Computed values

Crystal & System & Theory & Remark & Energy barrier for the surface reaction from the adsorbed initial state [eV] \\
\hline
SiF₂N(CH₃)₂(ads) → N(CH₃)₂(ads) + SiF₂(ads) on ZrSi₂(021) (Si termination, axis order c < a < b) & - & r2SCAN+rVV10//rev-vdW-DF2 & the same calculation in rev-vdW-DF2 missed its lab check & 0.86 \\
the reaction Cu(P(CH3)3)(Cp)* → Cu(cyclo[CCHCHCHCH])(P(CH3)3)* + H* on Al-terminated θ-CuAl2(001) precovered with 6.0 C2H5 per nm² & 1.83 nm² cell & r2SCAN+rVV10//rev-vdW-DF2 & the same calculation in rev-vdW-DF2 missed its lab check on clean surfaces' barriers; the surface itself rearranges; it may split as it lands; the barrier may be too high, as the path starts above the reactants' lowest state; the layer rearranges into a higher form than its reference, and a lower one may exist; the search may have missed a lower arrangement of the layer & 2.69 \\